Calculated properties

Sc5SiSe4, (100)-oriented slab, ~9 Å thick ({310} of the parent cubic lattice), outermost Se replaced by Te / HSE12s / calculated VBM–CBM gap 0.00 eV
CaRb2Br4 (space group #12) / r²SCAN+rVV10+SOC / mh* (harmonic average over directions) 1.388 mₑ